Simulation summary

Ru(CH3NC(CH2)NCH3)(Me-amd)(CO)2 adsorbed on Ru(10-11), Me-amd: N,N'-dimethylacetamidinate | rev-vdW-DF2 | maximum Ru-C bond length within the adsorbate: 1.96 Å | maximum C-O bond length within the adsorbate: 1.25 Å